## hydroxyl-covered α-Al2O3(0001) surface bearing 15.3 bridging OH groups nm⁻², reaction O-H* + [Cu(iPr-amd)]2 → O-Cu2(iPr-amd)* + HiPr-amd (first ligand exchange; iPr-amd = N,N'-diisopropylacetamidinato), 1.37 nm² simulation cell
r²SCAN+rVV10 results
length of the new Cu-O bond in the product: 1.81 Å